crystal, symmetry, system, theory, remark, result
HfNbCGe, P-3m1, "+2.4% biaxial strain in the (11-20) plane, other dimensions held", PET-OMat-S (machine-learned potential), -, E_strain 21.80 meV/atom; average in-plane stress (σxx + σyy)/2 (tensile > 0) 8.830 GPa
Mn4NiAl5, P4/mmm, -2% biaxial strain in the (100) plane, PET-OMat-S (machine-learned potential), -, E_strain 9.578 meV/atom; average in-plane stress (σxx + σyy)/2 (tensile > 0) -5.956 GPa
monoclinic Mo4Rh8Co3Ni, "Cm, monoclinic", biaxially strained by -1% in the (010) plane, MACE-MPA-0 (machine-learned potential), -, E_strain 4.708 meV/atom; average in-plane stress (σxx + σyy)/2 (tensile > 0) -5.678 GPa
tetragonal Sn3Ge3Se5Te, "P4mm, tetragonal", biaxially strained by +1.6% in the (001) plane, SOGGA11, -, E_strain 6.821 meV/atom; average in-plane stress (σxx + σyy)/2 (tensile > 0) 3.012 GPa
SrIr3Ga2, P6/mmm, +2.25% shear strain between [1-100] and [11-20], r²SCAN, -, E_strain 2.374 meV/atom; shearing stress (τ) 1.881 GPa
monoclinic Ga3Al3Sb2PAs3, "Cm, monoclinic", uniaxially strained by -1.5% along [100], PET-MAD-S 1.6+D3(BJ) (machine-learned potential), -, E_strain 1.759 meV/atom; uniaxial normal stress (compression negative) -1.536 GPa
tetragonal Sr2SnO4, "P42/ncm, tetragonal", biaxially strained by +3.6% in the (001) plane, r²SCAN, doubtful, E_strain 19.68 meV/atom
orthorhombic ZrRuSi, "Pnma, orthorhombic", uniaxially strained by +2.4% along [001], SevenNet-0 (machine-learned potential), -, E_strain 2.391 meV/atom; uniaxial normal stress (compression negative) 1.914 GPa
rhombohedral Ag4Co3IrTe8, "R-3m, rhombohedral", biaxially strained by -1% in the (0001) plane, MACE-MPA-0 (machine-learned potential), -, E_strain 1.636 meV/atom; average in-plane stress (σxx + σyy)/2 (tensile > 0) -1.031 GPa
orthorhombic WTiIr2O8, "Cmm2, orthorhombic", biaxially strained by -1% in the (100) plane, LDA, -, E_strain 4.382 meV/atom; average in-plane stress (σxx + σyy)/2 (tensile > 0) -6.845 GPa
monoclinic Si2GeSn, "P2/m, monoclinic", biaxially strained by +0.5% in the (010) plane, PET-OMat-S (machine-learned potential), -, E_strain 0.525 meV/atom; average in-plane stress (σxx + σyy)/2 (tensile > 0) 0.652 GPa
Ba2MgS2Br2, I4/mmm, +1.2% biaxial strain in the (001) plane, WC, -, E_strain 2.342 meV/atom; average in-plane stress (σxx + σyy)/2 (tensile > 0) 1.068 GPa
tetragonal Ti7Bi, "I4/mmm, tetragonal", biaxially strained by +1.5% in the (110) plane, MACE-MPA-0 (machine-learned potential), -, E_strain 5.631 meV/atom; average in-plane stress (σxx + σyy)/2 (tensile > 0) 3.269 GPa
WMoIr2Co4, Amm2, "+1% biaxial strain in the (001) plane, other dimensions held", MACE-MPA-0 (machine-learned potential), -, E_strain 5.356 meV/atom; average in-plane stress (σxx + σyy)/2 (tensile > 0) 6.537 GPa
orthorhombic Cr3C2, "Cmcm, orthorhombic", biaxially strained by +2% in the (001) plane, PET-MAD-S 1.6 (machine-learned potential), -, E_strain 10.59 meV/atom; average in-plane stress (σxx + σyy)/2 (tensile > 0) 9.430 GPa
monoclinic Ti2Ta2Nb2C3, "C2/m, monoclinic", uniaxially strained by -0.75% along [100], SevenNet-0 (machine-learned potential), -, E_strain 0.367 meV/atom; uniaxial normal stress (compression negative) -1.115 GPa